Calculated properties

According to GGA-PBEsol, AuLaSe2 [Pnnm] has a reciprocal of the direction-averaged inverse hole effective mass of 0.639 m₀, a shear modulus (VRH average) of 14.19 GPa, an E_VRH of 38.44 GPa, a Poisson's ratio (Voigt–Reuss–Hill average) of 0.354 and a longitudinal sound speed in the polycrystalline material of 2.891 km/s.
At the HSE level, Sn2AlNbO6 [Pmm2] shows a calculated direct band gap of 2.151 eV.
At the SevenNet-0+D3(BJ) (machine-learned potential) level, AuAgCs6O2 [P-6m2] shows a mean atomic volume of 36.8 Å³ per atom.
According to BEEF-vdW, ZrNb2Si2 [P4/mbm] has a D(E) averaged from about 0.2 eV below to about 0.2 eV above E_F of 0.270 states/eV per atom.
At the LDA level, TlAlSc2 [Fm-3m] shows an elastic constant C44 of 65.19 GPa and a Poisson's ratio (Voigt–Reuss–Hill average) of 0.383.
At the rVV10 level, TiMoS4 [R3m] (-2.4% uniaxial strain along [1-100]) shows a D(E) averaged from about 0.2 eV below to about 0.2 eV above E_F of 0.288 states/eV per atom, a strain energy of 5.207 meV per atom and a uniaxial tensile stress (negative in compression) of -3.755 GPa.
At the GGA-PBEsol level, AuIn2AlO6 [P-1] shows an ε_s of 16.8.
According to SevenNet-l3i5 (machine-learned potential), L10 manganese aluminum (ε_biax = -2.4% in the (110) plane, all other strains zero) has a strain energy of 14.40 meV per atom and an average in-plane stress (tensile positive) of -7.660 GPa.
At the MS2 level, SnSi5 [I-4m2] shows a reciprocal of the direction-averaged inverse hole effective mass of 0.230 m₀.
According to r²SCAN, Ta3ZrW2 [P4/mmm] (+3% uniaxial strain along [001], other dimensions held) has a min. optical phonon freq. at Γ (imag. as negative) of 55.60 cm^-1.
According to GGA-PBEsol, NbTiSi2 [Amm2] (remark: without LO-TO splitting) has a top zone-centre optical mode of 461 cm^-1.
According to rMS-RPBEl, RhCdTlBr6 [P312] has a mean atomic volume of 35.8 Å³ per atom.